Simulation summary

When the reaction Si-CH3 + HCl → Si-Cl + CH4 of one molecule with one Si-CH3 bond in porous OSG (SiCOH) with CH3/Si = 2/3 (Si$_{27}$C$_{18}$O$_{45}$H$_{54}$ cell) (at one 1.84 Å bond picked for a low transition state, with the attacked Si bonded to O at 1.61, O at 1.63, O at 1.63 and C at 1.84 Å, and the leaving C to 3 H and 1 Si at angles of 111°, 111° and 112° to the bond, in the product) is calculated with r2SCAN+rVV10 (remark: the glass is a bond-switching model), the distance between the attacked Si and the Cl of the molecule is 2.04 angstrom.
When the reaction Si-H + HCl → Si-Cl + H2 of one molecule with one Si-H bond in hydrogenated amorphous silicon-carbon alloy (a-SiC:H) with 42 at.% H (model composition Si$_{40}$C$_{44}$H$_{60}$) (at one 1.51 Å bond picked as typical, with the attacked Si bonded to 1 H and 3 C, and the leaving H to 1 Si, in the product) is calculated with r2SCAN+rVV10 (remark: the glass is a bond-switching model), the distance between the attacked Si and the Cl of the molecule is 2.13 angstrom.